Simulation summary

Calculations on the band of the O-H stretch of OH bonded to Hf and Si (one mode per cell) at the reacting site after the step Hf-O-H* + SiMe3(NMe2) → Hf-O-SiMe3* + HNMe2 (earlier: HfCl4 binds at O-H and loses Cl as HCl, then H2O replaces the grafted group's Cl with OH, releasing HCl (three times)) on α-cristobalite SiO2(101) with 4.9 single silanols per nm² (1.6 nm² cell) with rev-vdW-DF2 (remark: not checked against measurements; another conformer than in r2SCAN+rVV10; the product may have lower forms) yield an infrared intensity (per cell, field normal to the surface) of 13 km/mol.